First-principles data

Formula & Space group & System & Theory & Result \\
\hline
Ce$_5$Tl$_3$ & No. 140 & (211) face, top layer Ce, then Ce & r2SCAN & moment within spheres of topmost atoms (Ce) 1.33 μB \\
CaFeO$_3$ (calcium ferrate(IV)) & No. 62 & (001) face, top layer 2 O, then O & r2SCAN & moment within spheres of topmost atoms (Fe) 2.86 μB \\
NbRhSb & F-43m & (100) surface, ending in half a plane of Rh over NbSb & r2SCAN & moment within spheres of topmost atoms (Nb) 0.75 μB \\
ZrFe$_4$Al$_8$ & No. 139 & (110) face, top layer half a plane of Fe, then 2 Al & r2SCAN & moment within spheres of topmost atoms (Fe) 2.73 μB \\
GdMoO$_4$ & No. 141 & (100) face, top layer O, then GdMoO$_2$ & r2SCAN+U & moment within spheres of topmost atoms (Gd) 6.85 μB; moment within spheres of topmost atoms (Mo) 0.40 μB \\
HfV$_2$O$_6$ & No. 12 & (001) face, top layer O, then V & r2SCAN+U & moment within spheres of topmost atoms (V) 0.74 μB \\
Co$_5$Al$_6$ & No. 71 & (100) face, top layer Co$_5$Al$_6$, then Co$_5$Al$_6$ & r2SCAN & moment within spheres of topmost atoms (Co) 1.06 μB \\
HfCrC & No. 189 & (10-10) face, top layer Hf, then C & r2SCAN & moment within spheres of topmost atoms (Cr) 2.71 μB \\
Ca3MnFe2O8 & P21 & (100) surface, ending in 2 O over O & r2SCAN+U & moment within spheres of topmost atoms (Fe) 3.55 μB; moment within spheres of topmost atoms (Mn) 2.54 μB \\
Heusler Pd$_2$MnSn & - & (110) face, top layer Pd$_2$MnSn, then Pd$_2$MnSn & r2SCAN & moment within spheres of topmost atoms (Mn) 4.37 μB \\
D019 Fe3Ga & P63/mmc & (0001) surface, ending in Fe3Ga over Fe3Ga & r2SCAN & moment within spheres of topmost atoms (Fe) 2.87 μB \\
Co$_5$Si & No. 59 & (010) face, top layer half a plane of CoSi, then 2 Co & r2SCAN & moment within spheres of topmost atoms (Co) 1.89 μB \\
Fe$_5$Si & No. 164 & (01-12) face, top layer Fe$_5$Si, then Fe$_5$Si & r2SCAN & moment within spheres of topmost atoms (Fe) 2.83 μB \\
MgMnSi$_2$O$_6$ & No. 15 & (010) face, top layer MgO$_2$, then MnO$_2$ & r2SCAN+U & moment within spheres of topmost atoms (Mn) 4.02 μB \\
VP$_4$ (vanadium tetraphosphide) & No. 15 & (110) face, top layer half a plane of P, then P & r2SCAN & moment within spheres of topmost atoms (V) 1.34 μB \\
SrRuO4 & I41/a & (112) surface, ending in O over O & r2SCAN & moment within spheres of topmost atoms (Ru) 0.76 μB \\
GdTe (gadolinium monotelluride) & No. 225 & (110) face, top layer half a plane of GdTe, then GdTe & r2SCAN+rVV10 & moment within spheres of topmost atoms (Gd) 7.26 μB \\
V$_2$NiRh$_3$ & No. 65 & (110) face, top layer half a plane of Ni, then Rh & r2SCAN & moment within spheres of topmost atoms (V) 1.28 μB \\
TaFe2 & P63/mmc & (10-10) surface, ending in half a plane of Fe over 2 Fe and Ta2Fe & r2SCAN & moment within spheres of topmost atoms (Fe) 2.94 μB \\
double perovskite Sr$_2$CoTeO$_6$ & - & (011) face, top layer half a plane of Co, then O & r2SCAN+U & moment within spheres of topmost atoms (Co) 2.35 μB \\
CaCo2F6 & P-31m & (10-10) surface, ending in half a plane of CaF2 over CoF2 & r2SCAN+U & moment within spheres of topmost atoms (Co) 2.56 μB \\
U$_2$Co$_2$In & No. 127 & (100) face, top layer U, then Co & r2SCAN & moment within spheres of topmost atoms (U) 2.44 μB; moment within spheres of topmost atoms (Co) 0.81 μB \\
Co$_3$Sn$_2$ & No. 62 & (101) face, top layer Sn, then Co$_2$Sn & r2SCAN & moment within spheres of topmost atoms (Co) 1.77 μB \\
MnPt$_8$ & No. 139 & (301) face, top layer MnPt$_8$, then MnPt$_8$ & r2SCAN & moment within spheres of topmost atoms (Mn) 4.24 μB \\
NiSc7Br12 & R-3 & (11-20) surface, ending in Br over Br, Br and Sc & r2SCAN+rVV10 & moment within spheres of topmost atoms (Sc) 0.01 μB \\
GdCo$_2$Si$_2$ & No. 139 & (101) face, top layer half a plane of Gd, then Co & r2SCAN & moment within spheres of topmost atoms (Gd) 7.11 μB \\
orthorhombic GdTiO$_3$ & - & (001) face, top layer 2 O, then O & r2SCAN & moment within spheres of topmost atoms (Gd) 6.87 μB; moment within spheres of topmost atoms (Ti) 0.26 μB \\
(10-10) trigonal PtFeSbO6 surface & P-31c, trigonal & terminated by a half-occupied layer of Fe2O4 over PtSbO4 & r2SCAN+U & moment within spheres of topmost atoms (Fe) 3.69 μB \\
Ti$_2$Bi & No. 139 & (103) face, top layer half a plane of Ti, then Ti and Bi & r2SCAN & moment within spheres of topmost atoms (Ti) 0.71 μB \\
Fe$_3$Pd$_2$Pt & No. 65 & (131) face, top layer Fe$_3$Pd$_2$Pt, then Fe$_3$Pd$_2$Pt & r2SCAN & moment within spheres of topmost atoms (Fe) 3.28 μB; moment within spheres of topmost atoms (Pd) 0.32 μB; moment within spheres of topmost atoms (Pt) 0.39 μB \\
Y$_2$Co & No. 12 & (10-1) face, top layer Y, then Y and Co & r2SCAN & moment within spheres of topmost atoms (Co) 0.46 μB \\
Rb$_2$NaCoF$_6$ & No. 71 & (011) face, top layer half a plane of Na, then Rb & r2SCAN+U & moment within spheres of topmost atoms (Co) 3.11 μB \\